First-principles data

zinc-blende GaAs (F-43m), Ca on Ga's site, charge -1, no free-carrier scattering, 1e20 defects/cm³
functional: PBEsol (partly with r2SCAN force constants) + T-matrix and Boltzmann transport
remark: the same calculation in r2SCAN missed its lab check on dopants that give free carriers; the defect's scattering is probably a little low; from a small supercell, whose images affect the defect strongly
lattice contribution to thermal conductivity at room temperature including boundary scattering with Lb = 20 nm: 4.72 W/(m K)
lattice contribution to thermal conductivity at room temperature including boundary scattering with Lb = 100 nm: 8.38 W/(m K)
lattice contribution to thermal conductivity at room temperature including boundary scattering with Lb = 1000 nm: 12.4 W/(m K)